Calculated properties

reaction Ru(cymene)(tmm)* → Ru(cymene)* + tmm* on Ru(0001) precovered with 7.5 CO per nm², 1.59 nm² cell, cymene: p-cymene, tmm: trimethylenemethane
functional: rev-vdW-DF2
remark: this method missed its lab check on clean surfaces' barriers; the path may rise further; only an estimate, as no saddle converged
activation energy (E_a) relative to the adsorbed reactant state: 0.92 eV

reaction cyclo[C(CH3)N(CH3)SiH2N(CH3)]* → SiH2N(C(CH3)(NCH3))(CH3)* on Ni/Si-terminated NiSi(010) (axes b < a < c)
functional: r²SCAN+rVV10//rev-vdW-DF2
remark: the same calculation in rev-vdW-DF2 missed its lab check
activation energy (E_a) relative to the adsorbed reactant state: 0.51 eV

reaction Ta((CH3)3CN)(N(CH3)2)* → Ta(N(CH3)2)* + (CH3)3CN* on Al-terminated Al3Ta(110) precovered with 17.2 Al per nm², simulation cell of 1.4 nm² in the surface plane
functional: rev-vdW-DF2
remark: this method missed its lab check on clean surfaces' barriers; the surface itself rearranges; the barrier may be too high, as the path starts above the reactants' lowest state; the saddle has no imaginary mode on a rigid slab; a lower path, on which other bonds change too, may exist
activation energy (E_a) relative to the adsorbed reactant state: 0.81 eV

reaction Pt(CH2CHCH2)2* → Pt(CH2CHCH2)* + CH2CHCH2* on Si-terminated PtSi(011) (axes b < a < c) precovered with 17.7 Pt per nm², simulation cell of 1.58 nm² in the surface plane
functional: r²SCAN+rVV10//rev-vdW-DF2
remark: the same calculation in rev-vdW-DF2 missed its lab check on clean surfaces' barriers; the surface itself rearranges
activation energy (E_a) relative to the adsorbed reactant state: 0.29 eV
E_TS relative to the gas-phase reactant: -3.36 eV

reaction Ni(tmeda)(CH3)Cl* → Ni(tmeda)Cl* + CH3* on Al-terminated NiAl(100), tmeda: tetramethylethylenediamine
functional: rev-vdW-DF2
remark: this method missed its lab check; a bond is so stretched that an adsorbate may be little more than its pieces; the saddle has no imaginary mode on a rigid slab
activation energy (E_a) relative to the adsorbed reactant state: 0.32 eV

the reaction SiH3CH3* → CH3* + SiH3* on Ni-terminated δ-Ni2Si(100) (axes b < a < c) precovered with 5.7 Cl per nm², 1.05 nm² cell
functional: r²SCAN+rVV10//rev-vdW-DF2
remark: the same calculation in rev-vdW-DF2 missed its lab check on clean surfaces' barriers; the layer rearranges into a higher form than its reference, and a lower one may exist; the barrier may be too low, as DFT didn't follow the whole path
activation energy (E_a) relative to the adsorbed reactant state: 1.44 eV
E_a,rev (from separately adsorbed products): 1.39 eV
E_TS relative to the gas-phase reactant: -0.35 eV

dissociation of adsorbed MoO2F2 into adsorbed MoOF2 and O on Al-precovered Mo(110) (14.3 Al atoms per nm²), simulation cell of 1.12 nm² in the surface plane
functional: optB88-vdW//rev-vdW-DF2
remark: the same calculation in rev-vdW-DF2 missed its lab check on clean surfaces' barriers; an adsorbed state may be short-lived; it may split as it lands
activation energy (E_a) relative to the adsorbed reactant state: 0.42 eV

reaction SiH3N(CH3)2* → N(CH3)2* + SiH3* on Si-terminated tetragonal MoSi2(112) precovered with 16.9 Si per nm², simulation cell of 1.24 nm² in the surface plane
functional: optB88-vdW//rev-vdW-DF2
remark: the same calculation in rev-vdW-DF2 missed its lab check on clean surfaces' barriers; the surface itself rearranges; the layer has a lower arrangement that the search missed; the layer rearranges into a lower form than its reference
activation energy (E_a) relative to the adsorbed reactant state: 0.48 eV

the reaction SiH2Br2* → SiH2Br* + Br* on Si/Ti-terminated C54-TiSi2(131) (axes a < b < c)
functional: rev-vdW-DF2
remark: this method missed its lab check; an adsorbate has partly split; it probably has a faster way to split
activation energy (E_a) relative to the adsorbed reactant state: 0.09 eV

SiH3Cl* → SiH2Cl* + H* on I-precovered, Si-terminated TaSi2(10-12) (6.5 I/nm²), simulation cell of 1.53 nm² in the surface plane
functional: optB88-vdW//rev-vdW-DF2
remark: the same calculation in rev-vdW-DF2 missed its lab check on clean surfaces' barriers; the surface itself rearranges; an adsorbed state may be short-lived; the barrier may be far too high, as the path may not begin at the reactant's lowest pose; the layer rearranges into a higher form than its reference, and a lower one may exist; the search may have missed a lower arrangement of the layer; getting through the layer probably has a higher barrier
activation energy (E_a) relative to the adsorbed reactant state: 1.27 eV
E_a,rev (from separately adsorbed products): 0.25 eV

reaction Si2Cl6* → 2 SiCl3* on Si-terminated IrSi(011) (axes b < a < c) precovered with 2.5 CH2CHCH2 per nm², simulation cell of 1.57 nm² in the surface plane
functional: RPBE//rev-vdW-DF2
remark: the barrier may be too high, as the path starts above the reactants' lowest state; the barrier may be too low, as DFT didn't follow the whole path; the reactant is unbound in this method, so this means little
activation energy (E_a) relative to the adsorbed reactant state: 3.24 eV

the reaction Mo(NH3)P(PF3)3* → MoP(PF3)3* + NH3* on Mo/N-terminated β-Mo2N(001)
functional: rev-vdW-DF2
remark: this method missed its lab check
activation energy (E_a) relative to the adsorbed reactant state: 0.18 eV

H2O2* → OOH* + H*, Ir(111), 2.5 Me-amd nm⁻² precoverage, 1.61 nm² cell, Me-amd: N,N'-dimethylacetamidinate
functional: rev-vdW-DF2
remark: this method missed its lab check on clean surfaces' barriers
activation energy (E_a) relative to the adsorbed reactant state: 0.42 eV

O2* splitting into 2 O* on Rh(111) precovered with 2.5 Me-amd per nm², 1.57 nm² cell, Me-amd: N,N'-dimethylacetamidinate
functional: RPBE//rev-vdW-DF2
activation energy (E_a) relative to the adsorbed reactant state: 0.11 eV
E_a,rev (from separately adsorbed products): 2.52 eV

scission of surface-bound CHCCCC into surface-bound CHCCC and a carbon adatom on the Al/Ru termination of RuAl(110)
functional: rev-vdW-DF2
remark: this method missed its lab check
activation energy (E_a) relative to the adsorbed reactant state: 1.04 eV

reaction AlCpI2* → AlI2* + (Cp)* on Al-terminated Ni2Al3(10-11)
functional: rev-vdW-DF2
remark: this method missed its lab check; an adsorbate's ring lies on the surface, and has nearly left its metal
activation energy (E_a) relative to the adsorbed reactant state: 0.55 eV